Simulation summary

1. Rh [Fm-3m, cubic], free-standing 0.83 nm diameter [100] nanowire, 15 atoms per repeat: RPBE on rescaled r2SCAN geometries (remark: this method missed its lab check on elements' work functions) work function 4.36 eV
2. Si-terminated PtSi(011) bearing a N(CH<sub>3</sub>)<sub>2</sub> adlayer (axes b < a < c), 1.58 nm² cell: rev-vdW-DF2 (remark: the surface itself rearranges; a forced packing, past saturation) work function Φ at 6.3 nm⁻² 3.22 eV, average Bader charge per adsorbate at a coverage of 6.3 nm⁻² -0.75 e, work function Φ at 7.6 nm⁻² 3.14 eV, average Bader charge per adsorbate at a coverage of 7.6 nm⁻² -0.75 e
3. an adlayer of atomic H on Sc/Si-terminated ScSi(010) (axes c < a < b), 1.16 nm² cell: rev-vdW-DF2 work function Φ at 6.9 nm⁻² 4.01 eV, average Bader charge per adsorbate at a coverage of 6.9 nm⁻² -0.61 e, work function Φ at 9.5 nm⁻² 4.23 eV, average Bader charge per adsorbate at a coverage of 9.5 nm⁻² -0.61 e, work function Φ at 12.0 nm⁻² 4.25 eV, average Bader charge per adsorbate at a coverage of 12.0 nm⁻² -0.62 e
4. O/Cu(100) with 7.9 O atoms nm⁻² adsorbed on the originally clean surface, 1.01 nm² cell: RPBE//r2SCAN+rVV10 (remark: r2SCAN+rVV10 missed its lab check on level shifts) work function 5.02 eV, modification-induced work function change, ΔΦ 0.68 eV
5. C<sub>6</sub>H<sub>6</sub> adlayer on the Mo/N-terminated β-Mo<sub>2</sub>N(001) surface, 1.62 nm² cell: rev-vdW-DF2 work function Φ at 0.6 nm⁻² 3.94 eV, average Bader charge per adsorbate at a coverage of 0.6 nm⁻² -0.85 e, work function Φ at 1.2 nm⁻² 3.83 eV, average Bader charge per adsorbate at a coverage of 1.2 nm⁻² -0.87 e, work function Φ at 1.9 nm⁻² 3.79 eV, average Bader charge per adsorbate at a coverage of 1.9 nm⁻² -0.89 e
6. Al3 Sc1 [Pm-3m, cubic], free-standing 0.72 nm thick (110) film, 5 atomic layers, both faces Al-terminated, with 4.2 O atoms/nm² adsorbed in an ordered layer on the top face: PBEsol on rescaled r2SCAN geometries (remark: this method missed its lab check on elements' work functions) (Φ<sub>top</sub> + Φ<sub>bottom</sub>)/2 4.06 eV
7. pseudomorphic Os film on Al(100), 1 monolayer: r2SCAN+rVV10 work function 5.23 eV, minimum first-layer–substrate Al distance 2.56 Å, absolute Hirshfeld spin moment per atom of the top layer 0.98 μB, ε<sub>d</sub> − E<sub>F</sub> (top layer) -1.22 eV
8. pseudomorphic Ag/TiC(100) with a clean substrate surface, 2 monolayers: r2SCAN+rVV10 work function 3.65 eV, minimum first-layer–substrate C distance 2.20 Å, atoms-in-molecules (AIM) charge per atom of the first layer 0.02 e, absolute Hirshfeld spin moment per atom of the top layer 0.00 μB, ε<sub>d</sub> − E<sub>F</sub> (top layer) -4.37 eV
9. pseudomorphic Ti on Al(100), 1 monolayer: r2SCAN+rVV10 work function 4.30 eV, minimum first-layer–substrate Al distance 2.76 Å, absolute Hirshfeld spin moment per atom of the top layer 1.02 μB, ε<sub>d</sub> − E<sub>F</sub> (top layer) 1.15 eV
10. SiH adlayer on the Si/Ti-terminated C54-TiSi<sub>2</sub>(131) surface (a < b < c), 1.11 nm² cell: rev-vdW-DF2 (remark: at best metastable in rev-vdW-DF2) work function Φ at 10.9 nm⁻² 4.46 eV, average Bader charge per adsorbate at a coverage of 10.9 nm⁻² -0.13 e
11. CN on CoSi(100) with mixed Co/Si termination, 1.17 nm² cell: rev-vdW-DF2 (remark: the surface itself rearranges; at best metastable in rev-vdW-DF2) work function Φ at 12.8 nm⁻² 8.61 eV, average Bader charge per adsorbate at a coverage of 12.8 nm⁻² -0.90 e
12. AlCl/W(110), 1.14 nm² cell: rev-vdW-DF2 (remark: a forced packing, past saturation) work function Φ at 13.2 nm⁻² 4.88 eV, average Bader charge per adsorbate at a coverage of 13.2 nm⁻² 0.55 e
13. initially bare Ru(0001), after adsorbing 15.9 Br per nm², 0.76 nm² cell: rev-vdW-DF2//r2SCAN+rVV10 (remark: a rebuilt layer, which a real surface needn't reach; r2SCAN+rVV10 missed its lab check on level shifts) work function 6.19 eV, modification-induced work function change, ΔΦ 0.95 eV
14. MoP [P-6m2], free-standing 0.48 nm thick (0001) film, 3 atomic layers, both faces P-terminated: RPBE on rescaled r2SCAN geometries (remark: this method missed its lab check on elements' work functions) work function 5.39 eV
15. Ir(111) surface with a cyclopentadienyl adlayer, 1.61 nm² cell: rev-vdW-DF2 work function Φ at 0.6 nm⁻² 5.04 eV, average Bader charge per adsorbate at a coverage of 0.6 nm⁻² -0.05 e, work function Φ at 1.2 nm⁻² 4.50 eV, average Bader charge per adsorbate at a coverage of 1.2 nm⁻² -0.12 e, work function Φ at 1.9 nm⁻² 4.04 eV, average Bader charge per adsorbate at a coverage of 1.9 nm⁻² -0.16 e
16. Cl/Ni(111) with 14.4 Cl atoms nm⁻² adsorbed on the originally clean surface, 0.62 nm² cell: rev-vdW-DF2//r2SCAN+rVV10 (remark: a rebuilt layer, which a real surface needn't reach; its electronic state is in doubt; r2SCAN+rVV10 missed its lab check on level shifts) work function 6.22 eV, modification-induced work function change, ΔΦ 0.88 eV